Calculations on CrWMn6 (Amm2) with DFT-PBEsol yield an average DOS within approximately ±0.4 eV of the Fermi level of 1.315 states/eV per atom, a spin polarization P close to the Fermi level of 43.93 % and a maximum atom-resolved spin moment of 2.153 μB.
With MS1, we obtain for a neutral V_S center (site 2 of 3) in platinum sesquisulfide (Pt2S3) (R-3m) (supercell size: 30 atoms) an average DOS within approximately ±0.4 eV of the Fermi level of 0.281 states/eV per atom.
With DFT-PBEsol, we obtain for the (110) surface of Y5NiAu4 (P4/mmm) (9.9 Å film) an average DOS within approximately ±0.2 eV of the Fermi level of 0.849 states/eV per atom.
With hybrid DFT (HSE06), we obtain for the (1 0 1) face of Ca3Sr4 (I4/mmm) (slab thickness = 9.1 Å) an E_vac − EF of 2.60 eV.
Calculations on the (0 1 0) face of IrBa2O3 (Immm) (slab thickness = 6.0 Å) with DFT (r2SCAN) yield an average DOS within approximately ±0.2 eV of the Fermi level of 0.535 states/eV per atom.
Calculations on Cs2UO4 (I4/mmm) with PBEsol+U yield a calculated Eg (direct) of 2.973 eV.
Calculations on the (1 0 0) face of CuRbO2 (Cmcm) (slab thickness = 12.1 Å) with hybrid DFT (HSE06) yield a calculated Eg (direct) of 2.850 eV.
Calculations on a F_O center (next to 2 Ge) in CuBa2Ge2O7 (P-421m) (1/28 substitution) with HISS (remark: doubtful: the run may have ended in a false, metastable or unconverged electronic or spin state) yield a calculated max. energy gap near EF of 3.897 eV, a calculated HOMO-LUMO energy gap ΔEHL of 0.000 eV and a maximum atom-resolved spin moment of 0.622 μB.
With DFT-PBEsol, we obtain for a slab model of the (101) surface of Ru5TaSi4 (thickness t ≈ 9 Å (ordered-cell indices)) an a of 2.903 Å, a unit-cell edge length b of 15.60 Å, an average nearest-neighbour interatomic distance of 2.438 Å and a distance between the outermost atomic planes of 7.621 Å.
Calculations on AlAg5 (Cmmm) with HISS yield a calculated electronic band gap of 0.00 eV.
Calculations on an Ag_Cd center (site 1 of 2) in ordered Cd0.75Zn0.25Te (P-4m2) (1/12 substitution) with DFT-PBEsol yield a calculated max. energy gap near EF of 0.656 eV and a calculated HOMO-LUMO energy gap ΔEHL of 0.000 eV.
Calculations on the (0 1 0) face of Pd3Ge (Pnma) (slab thickness = 11.6 Å) with DFT-PBEsol yield an E_vac − EF of 4.68 eV.